DFT results

1. LiAgTaNbTe₆ in Cm: r2SCAN+SOC (remark: doubtful: it includes the strain energy of another functional's geometry) mixing energy relative to LiAgTa₂Te₆ and LiAgNb₂Te₆ in the C2/m structure -0.450 meV atom⁻¹